Computed values

crystal & space group & system & method & remark & highest optical phonon frequency at Γ [1/cm] \\
\hline
cubic Ba$_2$CaH$_6$ & Fm$\bar{3}$m, No. 225 & - & DFT-r2SCAN & without LO-TO splitting & 1216 \\
bcc SF6 & Im-3m & at 2 GPa & rVV10 & without LO-TO splitting & 807 \\
Ba2LaBiO6 & C2/m & -1.5% uniaxial strain along [010] & DFT-PBEsol & without LO-TO splitting & 636 \\
NiAs-type CrSe & P63/mmc & - & DFT-HSE06 & not the ground state; without LO-TO splitting & 250 \\
1T-TaSe$_2$ & - & ε = +2% along [1$\bar{1}$00], all other strain components zero & HSE06+D3(BJ) & without LO-TO splitting & 284 \\
AlB2-type VB$_2$ & - & - & DFT (LDA) & without LO-TO splitting & 959 \\
tetragonal Ca$_3$BeN$_2$O & P4/mmm, No. 123 & at the lattice parameters of Sr$_3$BeN$_2$O & DFT-HSE06 & without LO-TO splitting & 1104 \\
tetragonal ZrNiCuSi$_2$ & I$\bar{4}$m2, No. 119 & [100] axis strained uniaxially by -1.2% & DFT-r2SCAN & without LO-TO splitting & 508 \\
MgHfIrGa & F-43m & - & DFT-PBEsol & without LO-TO splitting & 283 \\
Mg3Ir2PtIn3 & P-62m & - & SevenNet-l3i5 (machine-learned potential) & without LO-TO splitting & 302 \\
cubic Na$_3$AuO & Pm$\bar{3}$m, No. 221 & - & DFT-PBEsol & without LO-TO splitting & 369 \\
hexagonal SrPt$_2$Al$_9$ & P6/mmm, No. 191 & - & PET-OMat-S (machine-learned potential) & without LO-TO splitting & 489 \\